γ-titanium aluminide(100); r²SCAN; surface formation energy 2.06 J/m2